HSE06 run on PdAu2 [R-3m], (11-20)-oriented surface, 5.7 Å thick film finished: work function Φ = 5.07 eV
HSE06 run on ordered Zr0.25Ti0.75N [I4/mmm], (100)-oriented surface, 4.3 Å thick film finished: work function Φ = 2.12 eV
HSE06 run on Ca5Au4Ge [P4/mmm], (110) surface, 7.5 Å film finished: work function Φ = 2.89 eV
HSE06 run on YPd2Au8 [C2/m], (100) surface, 21.6 Å film finished: work function Φ = 4.76 eV
rev-vdW-DF2 run on In2AuCoSb2, (11-20) slab, thickness ≈ 9 Å, indices referred to the ordered cell finished: work function Φ = 4.62 eV
HISS run on LaNiRuGe2 [I-4m2], (100)-oriented surface, 12.2 Å thick film finished: work function Φ = 3.76 eV
optB88-vdW run on V5Pd7 [C2/m], (100)-oriented surface, 12.2 Å thick film finished: work function Φ = 4.52 eV
HSE06 run on FePt8, (100) slab, t_film ≈ 8 Å, surface ∥ parent {110}_cubic, outermost Pt → Pd (remark: doubtful) finished: work function Φ = 4.46 eV
LDA run on ScTiO [P4/nmm], (110) surface, 4.4 Å film finished: work function Φ = 2.70 eV
HSE12 run on V4WRu, (110) film, about 8 Å thick, with Fe for the outermost Ru finished: work function Φ = 4.83 eV
r²SCAN run on NiBiTe [Pmn2_1], (100)-oriented surface, 11.9 Å thick film finished: work function Φ = 4.62 eV
BEEF-vdW run on Ag2CuSbSe4 [I-42m], (100)-oriented surface, 8.6 Å thick film finished: work function Φ = 5.15 eV